Computed values

Ag2In5Sn (Cm), (010) surface, 4.8 Å film by HSEsol => calculated band gap 0.0 eV
Pd4Si (P4/nbm), (101) surface, 9.1 Å film by hybrid DFT (HSE06) => calculated band gap 0.0 eV
FeCuAl (P4/nmm) by SCAN+rVV10 => calculated band gap 0.0 eV
Zn2Cd4S5Se (P1) by HISS => calculated band gap 2.7 eV